Simulation summary

LiScPtSn in F-43m, +3% biaxial strain in the (001) plane, other dimensions held by LDA => E_strain 22.98 meV atom⁻¹, average in-plane stress (tensile positive) 7.096 GPa
Rh7Pt in Fm-3m by BEEF-vdW => computed VBM–CBM gap 0.00 eV